DFT results

Formula, Space group, Functional, Result, lab value
Sb4Se3S3, P2_1/m, r2SCAN+rVV10, density 5.16 g/cm³; energy above competing phases 1 meV/atom; cohesive energy 3.15 eV/atom, -
CeCd(PO4)2, I-4m2, r2SCAN+rVV10, density 5.05 g/cm³; energy above competing phases -39 meV/atom; cohesive energy 5.66 eV/atom, -
YCu2ScTe4, P2/m, r2SCAN+rVV10, density 5.98 g/cm³; energy above competing phases 29 meV/atom; cohesive energy 4.33 eV/atom, -
Ga2SnO4, Ama2, r2SCAN, density 5.12 g/cm³; energy above competing phases 69 meV/atom; cohesive energy 4.72 eV/atom, -
rock-salt NaCl, Fm-3m, r2SCAN+rVV10, density 2.27 g/cm³; energy above competing phases -511 meV/atom; cohesive energy 3.37 eV/atom, "density 2.16 g/cm³ (300 K), cohesive energy 642 kJ/mol (heats of formation)"
CdInPS, R3m, r2SCAN, density 4.71 g/cm³; energy above competing phases 12 meV/atom; cohesive energy 3.03 eV/atom, -
VSiO3, C2/c, r2SCAN+rVV10, density 4.09 g/cm³; energy above competing phases 34 meV/atom; cohesive energy 6.39 eV/atom, -
Ba3Ti3O6(BO3)2, P31m, r2SCAN, density 4.95 g/cm³; energy above competing phases 12 meV/atom; cohesive energy 6.55 eV/atom, -
Zr6AgIn, Fm-3m, r2SCAN, density 7.33 g/cm³; energy above competing phases 49 meV/atom; cohesive energy 5.06 eV/atom; states at Fermi level 0.80 per eV per atom, -
Sc3Ni3Zn, Cmcm, r2SCAN, density 5.60 g/cm³; energy above competing phases 23 meV/atom; cohesive energy 4.39 eV/atom; states at Fermi level 0.56 per eV per atom, -
calcite-type VBO3, R-3c, r2SCAN+U+rVV10, density 4.08 g/cm³; energy above competing phases -44 meV/atom, -
zinc-blende magnesium sulfide, -, r2SCAN, density 2.06 g/cm³; energy above competing phases 31 meV/atom; cohesive energy 3.98 eV/atom, "MgS (Fm-3m): cohesive energy 739 kJ/mol (heats of formation); MgS (cubic, Fm-3m): density 2.68 g/cm³ (theoretical density)"